DFT results

| Crystal | Case | Method | Remark | ⁶⁷Zn quadrupole coupling constant (C_Q) [MHz] |
|---|---|---|---|---|
| amorphous mixed oxide of indium, gallium and zinc in the atomic proportions 2:1:3 | Zn atom (bonded to 4 O; 3.20 Å from the defect) at two interstitial H from a split H2 (charge 0; as one H on metal and a hydroxyl; the metals nearest to either H are Zn at 1.7 Å, Zn at 1.8 Å, Zn at 2.2 Å, In at 2.6 Å and In at 2.8 Å) | LAK on r2SCAN geometries | such values missed their lab check; a learned potential made the glass | 18.6 |
| InGaZnO4 (amorphous, quench rate = 270 K/ps) | Zn atom (bonded to 4 O; 3.82 Å from the defect) at two interstitial H from a split H2 (charge 0; as one H on metal and a hydroxyl; the metals nearest to either H are Zn at 1.7 Å, In at 2.1 Å, Zn at 2.5 Å, Zn at 2.5 Å and In at 2.7 Å) | LAK on r2SCAN geometries | such values missed their lab check; a learned potential made the glass | 23.4 |